DFT results

Task: estimate the PBE result for ordered Mo$_{0.5}$W$_{0.5}$GeSi in I4$_1$md, #109 (remark: doubtful: it includes the strain energy of another functional's geometry).
Answer: excess enthalpy over a mechanical mixture of I4mm WGeSi and I4mm MoGeSi -0.808 meV per atom